Simulation summary

Calculations on monoclinic Cu₂(CO₃)Br₂ in No. 13 with r2SCAN+rVV10 yield an average volume per atom of 16 Å³/atom. With DFT-r2SCAN, we obtain for monoclinic RbCuCl₂F in No. 15 an average volume per atom of 24 Å³/atom.